monoclinic Au4 Cu2 Zn3(010) surface [C2/m, monoclinic], film 3.8 angstroms in thickness by HISS => theoretical band-gap energy 0.00 eV